SnAsTe<sub>3</sub> (No. 11) by GGA-PBEsol => volume 30.3 A^3/atom
beta-AgGaO<sub>2</sub>, Zn at the Ga position (ZnGa), substitution level 1/8 by GGA-PBEsol (remark: doubtful) => substitution energy E<sub>sub</sub> 2.35 eV
2H-YCuO<sub>2</sub> (No. 194), Ru at the Y position (RuY), substitution level 1/8 by GGA-PBEsol => calculated largest E<sub>g</sub> near the Fermi energy 1.093 eV, calculated E<sub>gap</sub> (HOMO-LUMO) 0.000 eV; vs lab value: undoped YCuO2 (phase not stated): optical gap = 3.5 eV
La<sub>5</sub>PSe<sub>4</sub> (No. 139) by HSE => calculated band-gap energy 0.00 eV
Rh4Ni3Ge (I4/mmm), (100) surface, 5.7 Å film by r²SCAN => DOS within ~0.2 eV of E<sub>F</sub> 1.002 states/eV per atom, spin polarization near the Fermi level -46.50 %, maximum local spin moment 1.145 μB
TiMn<sub>2</sub>S<sub>6</sub>, neutral S monovacancy (VS) (next to 3 Mn) in a sheet, 27 atoms per supercell, pure elements as reference by GGA-PBEsol => formation enthalpy 1.53 eV
MgAg<sub>2</sub>InF<sub>7</sub> weberite, Hg at the In position (HgIn), substitution level 1/4 by r²SCAN+D3(BJ) => total spin magnetic moment of the cell 1 μB, maximum local spin moment 0.338 μB
Nb<sub>3</sub>W<sub>6</sub>Ta<sub>2</sub>Mo (No. 71) by HSE => heat of formation -0.07 eV atom⁻¹
Ti<sub>3</sub>Ru<sub>2</sub>Fe (No. 123) by GGA-PBEsol => compression modulus 225 GPa
SiTe (No. 166) by optB86b-vdW (remark: doubtful) => DOS within ~0.4 eV of E<sub>F</sub> 0.259 states/eV per atom
Co8NiAg (P3m1) by HSEsol => DOS within ~0.4 eV of E<sub>F</sub> 0.238 states/eV per atom, spin polarization near the Fermi level -9.37 %, maximum local spin moment 2.195 μB
CaRuSn (No. 129), (100) facet, 13.5 Å thin film by DFT-LDA => DOS within ~0.2 eV of E<sub>F</sub> 0.634 states/eV per atom
rock salt GaP, (001) facet, 10.2 Å thin film by PBEsol+D3(BJ) => DOS within ~0.2 eV of E<sub>F</sub> 0.501 states/eV per atom
MgBeZn<sub>2</sub>O<sub>4</sub> (No. 121), Au at the Mg position (AuMg), substitution level 1/4 by GGA-PBEsol (remark: doubtful) => reflectivity R(λ = 589 nm) 12.28 %, RI at 589 nm 2.042, Im(ñ) at 589 nm 0.240, RI at 193 nm 2.094, Im(ñ) at 193 nm 0.542
BaBi2As (C2/m) by HSE => DOS within ~0.4 eV of E<sub>F</sub> 0.184 states/eV per atom
HgZn<sub>3</sub>S<sub>3</sub>Se (No. 160) by rev-vdW-DF2 => electron effective mass 0.09 mₑ